PBE0-D3(BJ)//ωB97X-D3(BJ) run on gaseous SiCl3Br, name: bromotrichlorosilane (remark: not checked against measurements) finished: AEA = 1.00 eV, first VDE of the corresponding monoanion = 2.91 eV
ωB97M-V//ωB97X-D3(BJ) run on gaseous RhCp(C4H6), name: (butadiene)(cyclopentadienyl)rhodium (remark: not checked against measurements; the ion is at best metastable) finished: AEA = -0.22 eV, first VDE of the corresponding monoanion = 0.63 eV
r2SCAN-D4//ωB97X-D3(BJ) run on gaseous Fe(CO)2(NO), name: dicarbonyl(nitrosyl)iron (remark: not checked against measurements; a ground state's spin is unsure) finished: AEA = 2.02 eV
ωB97M-V//ωB97X-D3(BJ) run on gaseous SnMe3(NEt2), name: (diethylamido)trimethyltin (remark: not checked against measurements; the ion is at best metastable) finished: AEA = -0.53 eV, first VDE of the corresponding monoanion = 1.01 eV
ωB97M-V//ωB97X-D3(BJ) run on gaseous CF3N (remark: not checked against measurements) finished: AEA = 2.40 eV
r2SCAN-D4//ωB97X-D3(BJ) run on gaseous AlMe(OMe)2, name: dimethoxo(methyl)aluminium (remark: not checked against measurements; the ion is at best metastable) finished: AEA = 0.12 eV, first VDE of the corresponding monoanion = 1.03 eV
r2SCAN-D4//ωB97X-D3(BJ) run on gaseous TiF2Cl, name: chlorodifluorotitanium (remark: not checked against measurements; a ground state's spin is unsure) finished: AEA = 1.24 eV, first VDE of the corresponding monoanion = 1.74 eV
ωB97M-V//ωB97X-D3(BJ) run on gaseous BCl(dmp), name: chloro(3-dimethylaminopropyl)boron (remark: not checked against measurements; the ion is at best metastable) finished: adiabatic electron affinity (optimised anion fragmented but still loosely held together) = -0.25 eV
PBE0-D3(BJ)//ωB97X-D3(BJ) run on gaseous OiPr, name: isopropoxyl radical (remark: this method's mean absolute error is over its lab check's limit) finished: AEA = 1.63 eV
ωB97M-V//ωB97X-D3(BJ) run on gaseous HfCp2H, name: bis(cyclopentadienyl)hydridohafnium (remark: not checked against measurements; a ground state's spin is unsure; more diffuse functions might bind the anion more) finished: AEA = 0.10 eV, first VDE of the corresponding monoanion = 0.14 eV
ωB97M-V//ωB97X-D3(BJ) run on gaseous Sb, name: antimony atom (remark: not checked against measurements) finished: AEA = 1.07 eV
r2SCAN-D4//ωB97X-D3(BJ) run on gaseous nBu, name: butyl radical (remark: this method's mean absolute error is over its lab check's limit; the ion is at best metastable) finished: AEA = -0.19 eV
B2GP-PLYP-D3(BJ)//ωB97X-D3(BJ) run on gaseous Si(tBu)Cl2, name: (tert-butyl)dichlorosilicon finished: AEA = 2.18 eV
r2SCAN-D4//ωB97X-D3(BJ) run on gaseous AlEtCl2, name: dichloro(ethyl)aluminium (remark: not checked against measurements) finished: AEA = 0.96 eV, first VDE of the corresponding monoanion = 2.00 eV
PBE0-D3(BJ)//ωB97X-D3(BJ) run on gaseous V(OH)2, name: dihydroxovanadium (remark: not checked against measurements; a ground state's spin is unsure) finished: AEA = 0.11 eV, first VDE of the corresponding monoanion = 0.10 eV
r2SCAN-D4//ωB97X-D3(BJ) run on gaseous HfF4(thf), name: tetrafluoro(tetrahydrofuran)hafnium (remark: not checked against measurements; the ion is at best metastable; a dipole-bound anion wouldn't show in this basis) finished: AEA = -0.38 eV
r2SCAN-D4//ωB97X-D3(BJ) run on gaseous i-Si4H10, name: isotetrasilane (remark: not checked against measurements) finished: AEA = 0.23 eV, first VDE of the corresponding monoanion = 1.29 eV
B2GP-PLYP-D3(BJ)//ωB97X-D3(BJ) run on gaseous Co(OMe)2, name: dimethoxocobalt (remark: not checked against measurements; spin-contaminated) finished: AEA = 1.02 eV, first VDE of the corresponding monoanion = 1.41 eV
ωB97M-V//ωB97X-D3(BJ) run on gaseous ZrBr3, name: zirconium tribromide (remark: not checked against measurements; a ground state's spin is unsure) finished: AEA = 1.55 eV, first VDE of the corresponding monoanion = 1.80 eV
ωB97M-V//ωB97X-D3(BJ) run on gaseous tBuSH, name: tert-butanethiol (remark: not checked against measurements; the ion is at best metastable) finished: adiabatic electron affinity (optimised anion fragmented but still loosely held together) = -0.51 eV
CCSD(T)//ωB97X-D3(BJ) run on gaseous SeOF4, name: tetrafluorooxoselenium finished: AEA = 3.46 eV
B2GP-PLYP-D3(BJ)//ωB97X-D3(BJ) run on gaseous TeCl3, name: tellurium trichloride finished: AEA = 3.75 eV
ωB97M-V//ωB97X-D3(BJ) run on gaseous AlMe2(nBu), name: butyldimethylaluminium (remark: not checked against measurements; the ion is at best metastable) finished: AEA = -0.15 eV, first VDE of the corresponding monoanion = 0.59 eV
CCSD(T)//ωB97X-D3(BJ) run on gaseous GeH(OH)3, name: trihydroxygermane (remark: not checked against measurements; the ion is at best metastable) finished: AEA = -0.39 eV, first VDE of the corresponding monoanion = 1.52 eV